Calculated properties

intermediate complex in the ligand exchange RhCl3 + BBr3 → RhBrCl2 + BBr2Cl in the gas phase, on the singlet surface, new bonds made with the old ones still present; PW6B95-D3(BJ)//ωB97X-D3(BJ) (remark: not checked against measurements; a ground state's spin is unsure); H_rel (298 K, separated reactants as zero) -114.7 kJ mol⁻¹
a-InZnO (In:Zn = 2:1), 11 non-hydroxyl O atoms (those within 4 Å of the defect) at interstitial H (charge -1; as a hydroxyl; nearest metals Zn at 2.4 Å, Zn at 2.5 Å, In at 2.7 Å, In at 2.8 Å and In at 3.0 Å); r²SCAN (remark: not checked against measurements; a learned potential made the glass; metals trap two of the electrons, and in HSE06 such forms are almost never as stable as charge +1; includes a lasting rearrangement of the glass; without the cell's charged background, about 0.2 eV higher per unit of positive charge); initial-state ⟨EB(defect) − EB(no defect)⟩ for the O 1s level of the same atoms -0.12 eV
bond scission in SiBrCl3* yielding SiCl3* + Br* on Si-terminated HfSi(210) (axes chosen so that b < c < a); rev-vdW-DF2 (remark: this method missed its lab check; the path may rise further; only an estimate, as no saddle converged); activation energy (Ea) relative to the adsorbed reactant state 0.15 eV; apparent activation barrier, referenced to the gas-phase reactant -0.60 eV
Ta diffusion along the Σ5 (001) twist GB in fcc Rh; PBEsol (remark: the same calculation in r2SCAN missed its lab check; may depend on the cell's width); activation energy for migration of the Ta interstitial or interstitialcy along [310] 1.21 eV; activation energy for migration of the Ta interstitial or interstitialcy along [-130] 1.23 eV
breakdown of CH2C(CH)CH already adsorbed on Al/Ru-terminated RuAl(110) into CH2CCH* and CH*; rev-vdW-DF2 (remark: this method missed its lab check); activation energy (Ea) relative to the adsorbed reactant state 0.25 eV
SiO2(101) (α-cristobalite, 4.9 single silanols/nm²), reaction O-AlMe(OH)* + H2O → O-Al(OH)2* + CH4 (co-reactant's ligand exchange; following O-H* + AlMe3 → O-AlMe2* + CH4 and then O-AlMe2* + H2O → O-AlMe(OH)* + CH4; the grafted Al is bonded to one O and one OH of the surface), simulation cell of area 1.63 nm²; HSE06-D3(BJ)//r2SCAN+rVV10 with a ωB97M-V cluster correction (remark: r2SCAN+rVV10 missed its lab check on barriers); intrinsic activation energy (adsorbed state to transition state) 1.52 eV; barrier height measured from the separated reactants 0.47 eV; backward activation energy from the adsorbed product complex 1.99 eV
C1 N1 Ti2 (space group #141), Fe-on-C substitution, alloy with an ordered atomic arrangement; optB86b-vdW on r2SCAN geometries (remark: not checked against measurements); Fe impurity formation energy, referenced to bulk Fe and diamond 4.91 eV
reaction SiH3N(CH3)2* → N(CH3)2* + SiH3* on Si-terminated MnP-type RhSi(011) (axes b < a < c) precovered with 3.8 CH2CHCH2 per nm², A = 1.58 nm²; optB88-vdW//rev-vdW-DF2 (remark: the same calculation in rev-vdW-DF2 missed its lab check on clean surfaces' barriers; the layer has a lower arrangement that the search missed; the layer rearranges into a higher form than its reference, and a lower one may exist; only an estimate, as no saddle converged); TS energy shift, covered minus clean surface, gas-referenced 0.49 eV
antipolar orthorhombic (Pbca) ZrO2 with uncompensated vacancies on 1.56% of the O sites, clamped to the polar phase's (111) plane at 0% biaxial strain, in its own lowest orientation, Zr32O63 cell; r2SCAN+rVV10; mean Bader charge on Zr atoms 2.65 e; mean Bader charge on O atoms -1.35 e
Pt on W's site in amorphous WN, mean over sites; RPBE on r2SCAN geometries (remark: not checked against measurements; a learned potential made the glass; some hops differ from the host atom's; some hops don't start from their lowest state; only 2 sites gave a value; sites were chosen for an easy hop of the host's atom); Eb(solute–V_W), neighbouring pair, positive for attraction -0.76 eV
AlN (wurtzite), Mg content 16.7% and Si content 16.7% of cation sites, (0001) film, 0% biaxial strain, one Al32Mg8Si8N48 SQS, lowest-barrier unconstrained switching path found, 48 f.u.; HSE06 on r2SCAN+rVV10 geometries (remark: not checked against measurements); energy barrier to polarisation reversal, ΔEb 85.5 meV per formula unit
zinc blende SiGe (space group #216), Ga-on-Si substitution complexed with a Ga-on-Si substitution, an ordered alloy, charge -1, spin 1/2, about C2v symmetry, nucleus: Ge with 3 Si at 2.39 to 2.40 Å and 1 Ga at 2.45 Å, 3.92 Å from the atom with the most spin, mean of 2 alike; PBEsol on HSE06 geometries (remark: the cell is far too small for this state; the isotropic part lacks core polarization); isotropic ⁷³Ge hyperfine constant -6.02 MHz; ⁷³Ge axial hyperfine parameter b (defined by A∥ = a + 2b) -2.45 MHz
amorphous GeO2, reaction Ge-O + HCl → Ge-Cl + H-O of one molecule with one Ge-O bond, at one 1.75 Å bond picked as typical, with the attacked Ge bonded to 4 O, and the leaving O to 2 Ge at an angle of 126° to the bond; PBE0-D3(BJ) on r2SCAN+rVV10 geometries (remark: not checked against measurements; a learned potential made the glass); energy of the pre-reaction complex relative to the gas-phase molecule and the bare glass -0.33 eV
In1 P1, O-on-P substitution complexed with an O-on-P substitution, charge 0, atom: In with 2 O at 2.69 to 2.70 Å and 2 P at 2.74 Å, 2.7 Å from the defect; r2SCAN ΔSCF (remark: such values missed their lab check, which had only other elements; one k-point can split like atoms by about 0.3 eV); In 3d core-electron binding energy shift (ΔCEBE) relative to the pristine lattice -0.34 eV; initial-state term of ΔEB(In 3d) (defective minus perfect crystal) -0.34 eV; final-state term of the In 3d CLS (referenced to the defect-free bulk) 0.00 eV
Si2N2O (space group Cmc21), N on O's site next to O on N's site, in its lowest form at each charge; HSE06 (remark: not checked against measurements); minimum principal component of the elastic dipole tensor, charge state -2, Fermi level at the valence band maximum (positive for expansion) -5.4 eV; middle eigenvalue of the elastic dipole tensor, charge state -2, EF at the valence band maximum (positive for lattice expansion) -0.6 eV; P_max(q = -2, EF = E_VBM), largest eigenvalue of the elastic dipole tensor (positive = expansion) 8.2 eV
the gas-phase abstraction Nb((CH3)3CN)(N(CH3)2)3 + OH → Nb(CH3C(CH2)(CH3)N)(N(CH3)2)3 + H2O; ωB97M-V//ωB97X-D3(BJ); Eckart tunneling coefficient of the highest-lying transition state at 100 °C 1; Eckart tunneling coefficient of the highest-lying transition state at 200 °C 1; Eckart tunneling coefficient of the highest-lying transition state at 300 °C 1; Eckart tunneling coefficient of the highest-lying transition state at 400 °C 1